First-principles data

Crystal, Symmetry, Case, Theory, Remark, Result
WC-type hafnium monosulfide, P-6m2, -, DFT-HSE06, -, DOS near E_F (about ±0.2 eV) 0.048 states/eV per atom
AgMgSr6, -, "thin film exposing the (100) face, t_film ≈ 9 Å, surface ∥ parent {110}_tet, Cd replacing the outermost Mg", DFT-HSE06, -, DOS near E_F (about ±0.2 eV) 0.930 states/eV per atom
orthorhombic AuSrP, Immm, -, SOGGA, -, DOS near E_F (about ±0.2 eV) 0.106 states/eV per atom
rhombohedral SbSe2, R-3m, -, r2SCAN-L, -, DOS near E_F (about ±0.2 eV) 0.656 states/eV per atom
tetragonal AuZr8, I4/mmm, "(001) face, 4.2 Å thick layer", DFT-HSE06, doubtful, DOS near E_F (about ±0.2 eV) 0.556 states/eV per atom
cubic AuYCaGe, F-43m, "(110) face, 7.5 Å thick layer", DFT-r2SCAN, doubtful, DOS near E_F (about ±0.2 eV) 0.215 states/eV per atom
tetragonal CrWNb2C2, P4mm, "(110) face, 4.4 Å thick layer", DFT-HSE06, doubtful, DOS near E_F (about ±0.2 eV) 0.456 states/eV per atom
monoclinic AlNi2P, P2_1/c, "(001) face, 7.8 Å thick layer", HISS, -, DOS near E_F (about ±0.2 eV) 0.390 states/eV per atom
tetragonal cobalt digermanide (CoGe2), I4/mcm, "(101) face, 3.8 Å thick layer", BLYP, -, DOS near E_F (about ±0.2 eV) 0.832 states/eV per atom
tetragonal TiZrGe, I4/mmm, "(001) face, 22.3 Å thick layer", optB88-vdW, -, DOS near E_F (about ±0.2 eV) 1.081 states/eV per atom
orthorhombic gallium (Ga), Cmcm, "(010) face, 16.0 Å thick layer", TM, -, DOS near E_F (about ±0.2 eV) 0.393 states/eV per atom
orthorhombic Mo2WNb3, Imma, "(001) face, 6.8 Å thick layer", SG4, -, DOS near E_F (about ±0.2 eV) 1.107 states/eV per atom
tetragonal Cu2NiMo, P4mm, "(110) face, 3.7 Å thick layer", r2SCAN+rVV10, -, DOS near E_F (about ±0.2 eV) 0.611 states/eV per atom
monoclinic MoNbS2Se2, C2/m, "2D sheet, 1 monolayer", LDA (VWN), -, DOS near E_F (about ±0.2 eV) 0.582 states/eV per atom
Ta2Nb, P-3m1, "(10-10) surface, 8.0 Å film", SCAN, -, DOS near E_F (about ±0.2 eV) 1.392 states/eV per atom
hexagonal zirconium ditelluride (ZrTe2), P6_3mc, "2D sheet, 3-layer-thick film", r2SCAN+rVV10, -, DOS near E_F (about ±0.2 eV) 0.253 states/eV per atom
orthorhombic NiIrY2, Amm2, -, DFT-r2SCAN, -, DOS near E_F (about ±0.2 eV) 0.611 states/eV per atom; average v_F 3.998 10⁵ m/s
tetragonal CuFe4Hf5, P4/mmm, "(110) face, 8.7 Å thick layer", DFT-HSE06, -, DOS near E_F (about ±0.2 eV) 0.460 states/eV per atom; largest local spin magnetic moment μ_spin 2.652 μ_B
hexagonal TiPo, P6_3/mmc, "(10-10) face, 9.7 Å thick layer", DFT-HSE06, -, DOS near E_F (about ±0.2 eV) 0.506 states/eV per atom
tetragonal Al3Zr2, P4/m, "(110) face, 9.4 Å thick layer", HSE12s, -, DOS near E_F (about ±0.2 eV) 0.573 states/eV per atom
monoclinic PtCoSi2, P2_1, -, DFT-r2SCAN, -, DOS near E_F (about ±0.2 eV) 0.368 states/eV per atom
half-Heusler MgPdSb, F-43m, "(110) surface, 15.5 Å film", vdW-DF2, doubtful, DOS near E_F (about ±0.2 eV) 0.431 states/eV per atom
tetragonal Y2Mg3, P4/mmm, "(110) face, 10.5 Å thick layer", DFT-HSE06, -, DOS near E_F (about ±0.2 eV) 0.808 states/eV per atom
cubic AlNi2Mg, Fm-3m, -, BLYP, -, DOS near E_F (about ±0.2 eV) 0.532 states/eV per atom; average v_F 6.162 10⁵ m/s